Computed values

CaAgAuGa2 (Imm2) by r2SCAN -> bulk resistivity times mean free path along the axis where the product is largest 12.6 ×10⁻¹⁶ Ω m²
V4Cr3Pt (P4/mmm) by r2SCAN -> bulk resistivity times mean free path along the axis where the product is largest 17.0 ×10⁻¹⁶ Ω m², current spin polarisation P 36 %
Sr3Zn11 (Immm) by r2SCAN -> bulk resistivity times mean free path along the axis where the product is largest 23.4 ×10⁻¹⁶ Ω m²
Pt8In2As (P4/mmm) by r2SCAN -> bulk resistivity times mean free path along the axis where the product is largest 24.0 ×10⁻¹⁶ Ω m²
ErCoGa5 (P4/mmm) by r2SCAN -> bulk resistivity times mean free path along the axis where the product is largest 27.2 ×10⁻¹⁶ Ω m²
Ti2MoCu (P4/mmm) by r2SCAN -> bulk resistivity times mean free path along the axis where the product is largest 9.56 ×10⁻¹⁶ Ω m²
MgAg6Au (P4/mmm) by r2SCAN -> bulk resistivity times mean free path along the axis where the product is largest 11.9 ×10⁻¹⁶ Ω m²
Sc3Pd3In2Sn (Amm2) by r2SCAN -> bulk resistivity times mean free path along the axis where the product is largest 53.0 ×10⁻¹⁶ Ω m²
SmOsSi3 (I4mm) by r2SCAN -> bulk resistivity times mean free path along the axis where the product is largest 21.0 ×10⁻¹⁶ Ω m²
h-zirconium ruthenium phosphide (P-62m) by r2SCAN -> bulk resistivity times mean free path along the axis where the product is largest 33.3 ×10⁻¹⁶ Ω m²
La5Ge3Se (P6_3/mcm) by r2SCAN -> bulk resistivity times mean free path along the axis where the product is largest 66.4 ×10⁻¹⁶ Ω m², current spin polarisation P 79 %
Sr2Ru2Rh3B4 (Fmmm) by r2SCAN -> bulk resistivity times mean free path along the axis where the product is largest 23.8 ×10⁻¹⁶ Ω m²
Y4AuCSb (Cmcm) by r2SCAN -> bulk resistivity times mean free path along the axis where the product is largest 88.0 ×10⁻¹⁶ Ω m²
SrSc(PO4)2 (C2/m) by r2SCAN -> bulk resistivity times mean free path along the axis where the product is largest 167 ×10⁻¹⁶ Ω m², current spin polarisation P -99 %
Ti5Fe4Ir (P4/mmm) by r2SCAN -> bulk resistivity times mean free path along the axis where the product is largest 16.0 ×10⁻¹⁶ Ω m², current spin polarisation P 65 %
Ti2NiPd9 (P4/mmm) by r2SCAN -> bulk resistivity times mean free path along the axis where the product is largest 27.6 ×10⁻¹⁶ Ω m²